DFT results

An O atom (bonded to 2 In and 2 Zn; 3.93 Å from the defect) at an O vacancy (charge 0; the missing O was bonded to 3 In; nearest metals In at 1.8 Å, In at 1.9 Å, In at 2.3 Å, Ga at 3.2 Å and Zn at 3.6 Å) in low-density non-crystalline InGaZnO4 (mass density 4.75 g/cm³) was studied in r²SCAN (remark: such values missed their lab check; a learned potential made the glass), where its NQCC C_Q for ¹⁷O equals 2.24 MHz and its quadrupolar asymmetry equals 0.46.